Calculated properties

| Compound | System | Theory | Result |
|---|---|---|---|
| wurtzite GaN with La on 16.7% of the cation sites | (0001) film at -3% biaxial strain, one quasi-random Ga40La8N48 cell, uniform polarization reversal through the layered hexagonal structure | r2SCAN+rVV10 | volume per cation site (at the transition state) 27.30 Å³; c/a ratio (at the transition state) 1.900; computed band gap (at the transition state) 1.2 eV |
| Mg-substituted polar orthorhombic HfO₂ with Mg on 3.12% of cation sites and 1.56% of the O sites vacant to compensate it | coherent with the (111) plane of the polar phase at +3% biaxial strain, in its own most stable orientation, one SQS supercell (Hf₃₁MgO₆₃) | r2SCAN+rVV10 | volume per cation site 34.23 Å³; mean in-plane stress (positive if tensile) 9.2 GPa |
| antipolar Pbca ZrO₂ co-doped with 6.25% Gd and 3.12% Ti on the cation sublattice and charge-compensated by 1.56% vacancies on the O sublattice | relaxed lattice parameters and positions (zero stress), one Zr₂₉Gd₂TiO₆₃ SQS, no configurational averaging | r2SCAN+rVV10 | volume per cation site 33.96 Å³ |
| antipolar orthorhombic (Pbca) HfO2 with Mn on 6.25% of the cation sites and compensating vacancies on 3.12% of the O sites | stress-free, one quasi-random Hf30Mn2O62 cell | r2SCAN+rVV10 | volume per cation site 32.95 Å³; net spin moment of the cell (from a start with parallel spins) 10 μB |